Calculated properties

Crystal & Space group & Functional & Formation energy [eV per atom] \\
\hline
cubic C4 Ta1 W3 & Pm-3m, no. 221 & PET-OMAD-S (machine-learned potential) & 0.00 \\